{"compound": "LiBi3O8", "space_group": "C2/m", "method": "AM05", "DOS near EF (about ±0.4 eV) [states/eV per atom]": 0.133}
{"compound": "Ge3N4Nb3O6", "space_group": "Amm2", "method": "DFT-r2SCAN", "DOS near EF (about ±0.4 eV) [states/eV per atom]": 0.198}
{"compound": "NbS4Se4W3", "space_group": "Imm2", "system": "+3% uniaxial strain along [001], other dimensions held", "method": "HSE06+D3(BJ)", "DOS near EF (about ±0.4 eV) [states/eV per atom]": 0.237}
{"compound": "Nb7Ni6", "space_group": "R-3m", "system": "-1% uniaxial strain along [1-100]", "method": "DFT-r2SCAN", "DOS near EF (about ±0.4 eV) [states/eV per atom]": 0.973, "strain-induced change in total energy [meV atom⁻¹]": 1.261, "uniaxial stress σ (positive in tension) [GPa]": -2.587}
{"compound": "BaGa2InMg", "space_group": "F222", "method": "vdW-DF2", "DOS near EF (about ±0.4 eV) [states/eV per atom]": 0.360}
{"compound": "GePtSi", "space_group": "P4_2/mmc", "method": "DFT (LDA)", "DOS near EF (about ±0.4 eV) [states/eV per atom]": 0.357}
{"compound": "IrNi6Pd5", "space_group": "Pmm2", "method": "DFT-r2SCAN", "DOS near EF (about ±0.4 eV) [states/eV per atom]": 1.207, "spin polarisation in the vicinity of the Fermi level [%]": -58.61, "largest local spin magnetic moment μ_spin [μB]": 0.988}
{"compound": "FeN2Sr", "space_group": "Cmce", "system": "+2.25% biaxial strain in the (100) plane, other dimensions held", "method": "mBEEF", "DOS near EF (about ±0.4 eV) [states/eV per atom]": 0.601}